Simulation summary

crystal & symmetry & system & functional & remark & result \\
\hline
rutile TiO$_2$ & P4$_2$/mnm, No. 136 & Sb substituting for Ti & DD-RSH-CAM & this method missed its lab check & transition level ε(1+/0) measured from the VBM 3.37 eV; transition level ε(1+/0) measured down from the CBM 0.71 eV \\
substitutional O$_2$ on the Se site in a freestanding 2H-WSe$_2$ monolayer & - & - & dielectric-dependent range-separated hybrid r2SCAN & such values missed their lab check & transition level ε(0/1−) measured from the VBM 2.46 eV; transition level ε(0/1−) measured down from the CBM 0.11 eV; position of the 0/-1 defect transition level relative to E$_{vac}$ -3.30 eV \\
Si2ON2 & Cmc21 & W on Si's site & r2SCAN with HSE06 band edges & spin-orbit coupling matters here, and is left out; less sure for a partly filled d or f shell; the host's gap may be too narrow & transition level ε(1−/2−) measured from the VBM 5.02 eV; transition level ε(1−/2−) measured down from the CBM 1.60 eV \\
monoclinic HfO$_2$ & P2$_1$/c, No. 14 & Ni substituting for Hf, net spin 2 μB at charge -2 and 1 μB at charge -3 & HSE06 & - & transition level ε(2−/3−) measured from the VBM 5.38 eV; transition level ε(2−/3−) measured down from the CBM 0.34 eV \\
MgO & - & Nb substituting for Mg, in its lowest form at each charge & DD-r2SCAN & not checked against measurements & transition level ε(3+/2+) measured from the VBM 3.49 eV; pressure coefficient of the (+3/+2) transition level relative to the valence band maximum -20 meV/GPa; ∂(E$_{CBM}$ − ε(+3/+2))/∂P 85 meV/GPa \\
hexagonal La2O3 & P-3m1 & Mn on La's site, net spin 4 μB at charge 0 and 5 μB at charge -1 & HSE06 & - & transition level ε(0/1−) measured from the VBM 2.30 eV; transition level ε(0/1−) measured down from the CBM 2.94 eV \\
fluorine atom replacing sulfur in a free-standing 1T-PtS$_2$ monolayer & - & - & rev-vdW-DF2 & such values missed their lab check & transition level ε(1+/0) measured from the VBM 0.73 eV; transition level ε(1+/0) measured down from the CBM 1.03 eV; position of the +1/0 defect transition level relative to E$_{vac}$ -5.83 eV; transition level ε(0/1−) measured from the VBM 1.74 eV; transition level ε(0/1−) measured down from the CBM 0.02 eV; position of the 0/-1 defect transition level relative to E$_{vac}$ -4.82 eV \\
BN & F-43m & vacancy of B next to interstitial H, in its lowest form at each charge & r²SCAN & not checked against measurements & transition level ε(1−/2−) measured from the VBM 2.08 eV; pressure coefficient of the (-1/-2) transition level relative to the valence band maximum 4 meV/GPa; ∂(E$_{CBM}$ − ε(-1/-2))/∂P -1 meV/GPa \\
magnesium atom replacing tin in a free-standing 1T-SnSe$_2$ monolayer & - & - & HSE06 & one charge is never the lowest in HSE06 (negative U); such values missed their lab check & transition level ε(2+/1+) measured from the VBM 0.26 eV; transition level ε(2+/1+) measured down from the CBM 1.26 eV; position of the +2/+1 defect transition level relative to E$_{vac}$ -6.32 eV; transition level ε(1+/0) measured from the VBM 0.18 eV; transition level ε(1+/0) measured down from the CBM 1.34 eV; position of the +1/0 defect transition level relative to E$_{vac}$ -6.40 eV \\
Si & - & H at an interstitial site complexed with a substitutional Pt atom, net spin 1 μB at charge 0 and 0 μB at charge -1 & HSE06 & the spin is unsure & transition level ε(0/1−) measured from the VBM 0.68 eV; transition level ε(0/1−) measured down from the CBM 0.46 eV \\
ferroelectric LiNbO3 & R3c & As on O's site & r2SCAN with HSE06 band edges & the host's gap is unsure; this method missed its lab check & transition level ε(3+/1+) measured from the VBM 3.39 eV; transition level ε(3+/1+) measured down from the CBM 1.64 eV; transition level ε(1+/1−) measured from the VBM 3.81 eV; transition level ε(1+/1−) measured down from the CBM 1.22 eV \\
N_S point defect in unsupported puckered 2D GeS & - & - & rev-vdW-DF2 & such values missed their lab check & transition level ε(1+/0) measured from the VBM -0.19 eV; transition level ε(1+/0) measured down from the CBM 1.85 eV; position of the +1/0 defect transition level relative to E$_{vac}$ -5.35 eV; transition level ε(0/1−) measured from the VBM 0.56 eV; transition level ε(0/1−) measured down from the CBM 1.09 eV; position of the 0/-1 defect transition level relative to E$_{vac}$ -4.59 eV \\
an adatom of Ag on free-standing monolayer phosphorene & - & - & r2SCAN+rVV10 with spin–orbit coupling & such values missed their lab check & transition level ε(1+/0) measured from the VBM 0.49 eV; transition level ε(1+/0) measured down from the CBM 0.54 eV; position of the +1/0 defect transition level relative to E$_{vac}$ -4.70 eV \\
Ge & - & C at an interstitial site, net spin 1 μB at charge +1 and 0 μB at charge 0 & r²SCAN & the spin is unsure; this method missed its lab check & transition level ε(1+/0) measured from the VBM 0.16 eV; transition level ε(1+/0) measured down from the CBM 0.29 eV \\
ZrO2 & Pca21 & Ag on Zr's site & DD-RSH-CAM & less sure for a partly filled d or f shell; a charge may not be stable & transition level ε(0/1−) measured from the VBM 1.77 eV; transition level ε(0/1−) measured down from the CBM 4.70 eV; transition level ε(1−/2−) measured from the VBM 2.01 eV; transition level ε(1−/2−) measured down from the CBM 4.46 eV \\
4H-SiC & - & vacancy on the C sublattice complexed with P substituting for Si, in its lowest form at each charge & r²SCAN & its two charges lie on unlike sites or axes; not checked against measurements & transition level ε(0/1−) measured from the VBM 2.12 eV; pressure coefficient of the (0/-1) transition level relative to the valence band maximum 0 meV/GPa; ∂(E$_{CBM}$ − ε(0/-1))/∂P 2 meV/GPa \\
C-type Sc$_2$O$_3$ & - & Zr substituting for Sc, on the 8a site with 6 O neighbours at a mean 2.12 Å & DD-RSH-CAM & less sure for a partly filled d or f shell; the host's gap may be too wide; this method missed its lab check & transition level ε(1+/0) measured from the VBM 5.97 eV; transition level ε(1+/0) measured down from the CBM 1.31 eV; transition level ε(0/1−) measured from the VBM 6.26 eV; transition level ε(0/1−) measured down from the CBM 1.01 eV \\
substitutional O$_2$ on the S site in freestanding single-layer 1T-HfS$_2$ & - & - & HSE06 & such values missed their lab check & transition level ε(0/2−) measured from the VBM 1.55 eV; transition level ε(0/2−) measured down from the CBM 0.63 eV; position of the 0/-2 defect transition level relative to E$_{vac}$ -5.51 eV \\
GaN & - & Ag substituting for Ga, in its lowest form at each charge & HSE06 & not checked against measurements & transition level ε(1−/2−) measured from the VBM 1.90 eV; pressure coefficient of the (-1/-2) transition level relative to the valence band maximum 10 meV/GPa; ∂(E$_{CBM}$ − ε(-1/-2))/∂P 28 meV/GPa \\
2H-WS$_2$ & - & Be substituting for W & DD-RSH-CAM & a lower state may be missing & transition level ε(0/1−) measured from the VBM 0.35 eV; transition level ε(0/1−) measured down from the CBM 1.27 eV; transition level ε(1−/2−) measured from the VBM 1.06 eV; transition level ε(1−/2−) measured down from the CBM 0.56 eV \\
MgAl2O4 spinel & Fd-3m & Ge on Mg's site & r2SCAN with HSE06 band edges & the host's gap may be too narrow & transition level ε(2+/0) measured from the VBM 4.52 eV; transition level ε(2+/0) measured down from the CBM 2.66 eV \\
beta-Ga$_2$O$_3$ & - & Ca substituting for Ga, in its lowest form at each charge & DD-r2SCAN & not checked against measurements & transition level ε(1+/0) measured from the VBM 1.11 eV; pressure coefficient of the (+1/0) transition level relative to the valence band maximum -3 meV/GPa; ∂(E$_{CBM}$ − ε(+1/0))/∂P 48 meV/GPa \\
ZnSe & - & W substituting for Zn & DD-RSH-CAM & spin-orbit coupling matters here, and is left out; less sure for a partly filled d or f shell; a charge may not be stable & transition level ε(0/1−) measured from the VBM 3.06 eV; transition level ε(0/1−) measured down from the CBM 0.02 eV \\
zeta-Nb$_2$O$_5$ & - & Si at an interstitial site & DD-RSH-CAM & a lower state may be missing; a less sure level; this method missed its lab check & transition level ε(4+/3+) measured from the VBM 3.77 eV; transition level ε(4+/3+) measured down from the CBM 1.20 eV; transition level ε(3+/2+) measured from the VBM 4.67 eV; transition level ε(3+/2+) measured down from the CBM 0.30 eV \\